{"formula": "PtPd3Ge4", "sg": "Pm", "xc": "PBEsol", "DOS within ~0.2 eV of E_F [states/eV per atom]": 0.267}
{"formula": "Ni2Cu7", "sg": "P-31m", "xc": "SevenNet-l3i5 (machine-learned potential)", "enthalpy of formation [eV per atom]": 0.0}
{"formula": "FeCo2Pd", "sg": "P4/mmm, No. 123", "case": "cell parameters taken from FeCo2Ni", "xc": "PBEsol+SOC", "net magnetic moment μ [μ_B/atom]": 1.5}
{"formula": "Sc5In3", "sg": "P4/mmm", "xc": "r2SCAN", "DOS within ~0.2 eV of E_F [states/eV per atom]": 1.004}